Crystal  Space group  Theory  Electron mass parallel to the a-axis [mₑ]  Conduction-band effective mass along b [mₑ]  c-axis electron effective mass [mₑ]
Rb2CuClF3  Aea2, No. 41  DFT (r2SCAN)  11  15  41